Calculations on WAlGe (Fdd2) with r²SCAN yield a shear modulus of 109 GPa, a modulus of elasticity in tension of 275 GPa, a ν of 0.26, a ρ of 10.5 g cm⁻³, a B of 187 GPa and a universal anisotropic index of 0.51.
With r²SCAN, we obtain for SrFeGa3 (Pm-3m) a 3d orbital population per Fe atom (occupied states) of 6.9, a mean energy of the filled iron 3d states measured from the Fermi level of -2.94 eV, a 4s orbital population per Ga atom (occupied states) of 1.3, a mean energy of the filled gallium 4s states measured from the Fermi level of -6.54 eV, a 4p orbital population per Ga atom (occupied states) of 2.3 and a mean energy of the filled gallium 4p states measured from the Fermi level of -2.99 eV.
Calculations on Cs2TmTe3O12 (R-3m) with r²SCAN yield a first-neighbor distance r(Te–O) of 1.86 angstrom, a first-neighbor distance r(Tm–O) of 2.19 angstrom and a first-neighbor distance r(Cs–O) of 3.22 angstrom.
Calculations on Hg4ZnTe5 (R3m) with r²SCAN+rVV10 yield a density of electronic states at ε_F of 0.003 per eV per atom.
With r²SCAN+rVV10, we obtain for PbInS2Cl (P2_1/m) a hole DOS mass m_dh of 2.6 m0, an effective density of states in the valence band at 300 K of 1e+20 cm⁻³ and an energy separation between the two highest valence bands of 0.23 eV.
Calculations on K2CaP4O12 (I-4) with r²SCAN yield a modulus of the calcium nuclear quadrupole coupling e²Qq/h of 1.16 MHz, a highest NQR transition frequency for Ca of 0.248 MHz, an electric field gradient V_zz at P of -8.20 ×10²¹ V/m² and a η_Q(P) of 0.59.
With HSE06, we obtain for PbHgS2 (R-3m) a calculated smallest valence-to-conduction band separation at the same k-point of 2.72 eV, a bandgap calculated with spin–orbit coupling (SOC) of 1.99 eV and a calculated smallest direct gap including spin–orbit coupling (SOC) of 2.61 eV.
With r²SCAN shifted to the HSE06 gap, we obtain for ScPaVO6 (C2) a photon energy hν at the 1 per micron onset of direct absorption of 2.84 eV, a calculated absorption edge offset above E_g of 0.02 eV, a photon energy hν at the 10 per micron onset of direct absorption of 2.99 eV, a 589 nm absorption coefficient due to k-conserving transitions of 0.00 per μm and a η_max of an ideal 0.5 μm thick solar cell (direct transitions only) of 4.6 %.